Calculated properties

We ran transition-state theory on ωB97M-V//r²SCAN+rVV10 on the reaction Ru(dmpd)* + H2 → RuH(dmpd)* + H* (with that H on an atom that held the fragment) on methylated amorphous SiO2 (a model of SiOCH), with 2.8 Si-CH3 and 1.4 OH per nm², carrying the product of O-H* + Ru(dmpd)2 → O-Ru(dmpd)* + Hdmpd (surface cell area 1.45 nm², p = 10 Pa) (remark: not checked against measurements; one patch of a glass that a learned potential made; the precursor's own reaction is doubtful; the product can fall back, so it assumes a further step that takes 1 s; the slab may have a lower form) and found that its log10 of the net rate per site in s⁻¹, ignoring competing reactions (150 °C) is -14.9, its log10 of the net rate per site in s⁻¹, ignoring competing reactions (250 °C) is -14.0, its log10 of the net rate per site in s⁻¹, ignoring competing reactions (350 °C) is -13.4 and its log10 of the net rate per site in s⁻¹, ignoring competing reactions (450 °C) is -13.0.

When HfCl4 adsorbed on a full inhibitor layer of butanoic acid (bound by nPrCOOH → C4H7O2* + ½ H2; 6.1 per nm²) on Cu (111), bare (A = 1.48 nm² per cell) is calculated with optB88-vdW//r²SCAN+rVV10 (remark: not checked against measurements), the molecular adsorption energy (negative if bound) is -0.50 eV.

When the reaction O-H* + Hf(NMe2)4 → O-Hf(NMe2)3* + HNMe2 (Hf(NMe2)4 = tetrakis(dimethylamido)hafnium) at a full inhibitor layer of 1,2-ethanedithiol (bound by ethanedithiol + OH* → C2H5S2* + H2O; 3.3 per nm²), less one molecule per cell, on non-crystalline HfO2 with 6.7 surface OH groups per square nanometer (surface cell area 1.19 nm², p = 10 Pa) is calculated with transition-state theory on ωB97M-V//r²SCAN+rVV10 (remark: not checked against measurements; from a constrained structure, not a true saddle; one patch of a glass that a learned potential made; with estimated vibrations), the log10 of the reaction probability per collision (250 °C) is 0.0.

When the reaction [C4H9S]* + Ru(EtCp)2 → EtCp* + [C4H9S]Ru(EtCp) (Ru(EtCp)2 = bis(ethylcyclopentadienyl)ruthenium) at a full inhibitor layer of butanethiol (bound by BuSH → C4H9S* + ½ H2; 5.3 per nm²), less one molecule per cell, on W(110), with half a layer of O in threefold hollows (2×1) (1.70 nm² cell, gas at 10 Pa) is calculated with transition-state theory on rev-vdW-DF2//r²SCAN+rVV10 (remark: not checked against measurements; a lower path may exist; from a constrained structure, not a true saddle; the final products' energy is unknown; the reference layer relaxed to a lower form; with estimated vibrations), the log10 of the net rate per site in s⁻¹, ignoring competing reactions (150 °C) is -51.6, the log10 of the net rate per site in s⁻¹, ignoring competing reactions (250 °C) is -41.9 and the log10 of the net rate per site in s⁻¹, ignoring competing reactions (350 °C) is -35.3.

When tris(tert-butoxy)(hydroxy)silane adsorbed on a full inhibitor layer of aniline (bound by aniline → C6H6N* + ½ H2; 1.9 per nm²) on Ru (0001), bare (A = 1.57 nm² per cell) is calculated with r²SCAN+rVV10 (remark: not checked against measurements), the molecular adsorption energy (negative if bound) is -1.57 eV.

When the reaction [C4H9S]* + Ru(EtCp)(NC4H4) → EtCp* + [C4H9S]Ru(NC4H4) (Ru(EtCp)(NC4H4) = (ethylcyclopentadienyl)(pyrrolyl)ruthenium) at a full inhibitor layer of butanethiol (bound by BuSH → C4H9S* + ½ H2; 5.6 per nm²) on TiN (100), bare (surface cell area 1.78 nm², p = 10 Pa) is calculated with transition-state theory on r²SCAN+rVV10 (remark: not checked against measurements; from a constrained structure, not a true saddle; its electronic state is in doubt; the final products' energy is unknown; the reference layer relaxed to a lower form; with estimated vibrations), the log10 of the net rate per site in s⁻¹, ignoring competing reactions (150 °C) is -96.4, the log10 of the net rate per site in s⁻¹, ignoring competing reactions (250 °C) is -78.2 and the log10 of the net rate per site in s⁻¹, ignoring competing reactions (350 °C) is -65.8.

We ran rev-vdW-DF2//r²SCAN+rVV10 on the reaction C3H9Si* + H2O → C3H10OSi + H* at a full inhibitor layer of (dimethylamino)trimethylsilane (bound by SiMe3(NMe2) + H* → SiC3H9* + C2H7N; 2.8 per nm²) on wurtzite CoO(0001) with 5.7 bridging OH per nm² (a model of cobalt's native oxide) (1.40 nm² cell) (remark: r2SCAN+rVV10 missed its lab check on layers' densities and losses; a higher saddle may lie on the way; a lower path may exist; the saddle covers only part of the step; this method nearly closes the oxide's gap) and found that its transition-state energy (relative to the separated reactants) is 0.75 eV.

We ran transition-state theory on optB88-vdW//r²SCAN+rVV10 on the reaction N-H* + Ir(acac)3 → N-Ir(acac)2* + Hacac (Ir(acac)3 = tris(acetylacetonato)iridium) on amorphous Si3N4 with 4.3 NH2 and 4.3 NH per nm² (2.33 nm² cell, gas at 10 Pa) (remark: r2SCAN+rVV10 missed its lab check on sticking probabilities; its edge-sharing tetrahedra may be unusually reactive; one patch of a glass that a learned potential made; the slab has a lower form) and found that its Arrhenius activation energy of the reaction from the adsorbed state (250 °C) is 1.67 eV, its log10 of the rate constant of the reaction from the adsorbed state in s⁻¹ (250 °C) is -4.0, its log10 of the reverse rate constant in s⁻¹ (250 °C) is 4.8 and its log10 of the reaction probability per collision (250 °C) is -12.5.

We ran transition-state theory on ωB97M-V//r²SCAN+rVV10 on H2O adsorbed on a full inhibitor layer of butylphosphonic acid (bound by BuPO3H2 + OH* → PC4H10O3* + H2O; 5.4 per nm²) on non-crystalline Al2O3 with 7.2 surface OH groups per square nanometer (surface cell area 1.11 nm², p = 10 Pa) (remark: r2SCAN+rVV10 missed its lab check on layers' densities and losses; one patch of a glass that a learned potential made; the reference surface relaxed to a lower form; the slab has a lower form) and found that its log10 of the equilibrium fractional coverage by the intact molecule, ignoring reactions (250 °C) is -8.1.

When HfCl4 adsorbed on a full inhibitor layer of (dimethylamino)trimethylsilane (bound by SiMe3(NMe2) + H* → SiC3H9* + C2H7N; 2.8 per nm²), less one molecule per cell, on hydroxylated (0001) surface of wurtzite ZnO with 5.6 bridging OH groups per nm² (A = 1.44 nm² per cell) is calculated with transition-state theory on optB88-vdW//r²SCAN+rVV10 (remark: not checked against measurements; the polar slab has an unscreened field; with estimated vibrations), the Arrhenius activation energy of molecular desorption (250 °C) is 3.40 eV, the log10 of the rate constant of molecular desorption in s⁻¹ (150 °C) is -22.6, the log10 of the rate constant of molecular desorption in s⁻¹ (250 °C) is -14.8 and the log10 of the rate constant of molecular desorption in s⁻¹ (350 °C) is -9.6.

We ran optB88-vdW//r²SCAN+rVV10 on bis(ethylcyclopentadienyl)ruthenium adsorbed on a full inhibitor layer of butylphosphonic acid (bound by BuPO3H2 + OH* → PC4H10O3* + H2O; 3.8 per nm²) on non-crystalline RuO2 skin on Ru(0001) carrying 3.8 OH groups per nm² (native oxide of ruthenium, modelled) (A = 1.57 nm² per cell) (remark: not checked against measurements; its electronic state is in doubt; one patch of a glass that a learned potential made) and found that its molecular adsorption energy (negative if bound) is -1.12 eV.

When an inhibitor layer of (dimethylamino)trimethylsilane (bound by SiMe3(NMe2) + H* → SiC3H9* + C2H7N) on Si0.5Ge0.5(100) surface in which each Si–Ge dimer has OH on Si and H on Ge, with the OH alternating between the two sides of the row (A = 1.22 nm² per cell) is calculated with HSE06-D3(BJ)//r²SCAN+rVV10 (remark: r2SCAN+rVV10 missed its lab check on layers' densities and losses), the saturation coverage (until sites run out or further molecules gain over 0.5 eV less than the first) is 3.3 molecules per nm².